InP(100)-(2×2), ending in P dimers with one H each, etch step *In + *PH + HCl(g) + H2O(g) → *In-Cl + *PH-H + H2O(g) (HCl splitting its H-Cl bond over In and PH, with H2O as the proton's relay), cell area 1.39 nm²; r²SCAN+rVV10; length of the newly formed In-Cl bond in the product 2.60 Å; length of the newly formed P-H bond in the product 1.42 Å